DFT results

According to r2SCAN with HSE06 band edges + a polaron self-interaction correction, an In-on-Si substitution (InSi) in sinoite (Si2ON2) (remark: such peaks were too low in GaN; this method missed its lab check on levels) has an E_em (radiative e⁻ capture, initial charge 0) of 4.16 eV.
According to HSE06-D3(BJ)//r2SCAN+rVV10 with a ωB97M-V cluster correction, the etch step (*N)2(*NH)SiF + PF5(g) → (*N)2SiF2···*NH(PF4) (PF5 adding across the Si-N back bond (to *NH)) on β-Si3N4(0001) with 6.0 NH2 and 6.0 NH per nm² (1.50 nm² cell) (remark: r2SCAN+rVV10 missed its lab check on barriers; a higher saddle may lie on the way; other bonds change too; the saddle covers only a later part of the step) has an intrinsic activation barrier (referenced to the adsorbed reactants) of 4.43 eV, a barrier height relative to the separated reactants of 3.95 eV and an overall reaction barrier, taken as the greatest climb from any state to one after it of 4.43 eV.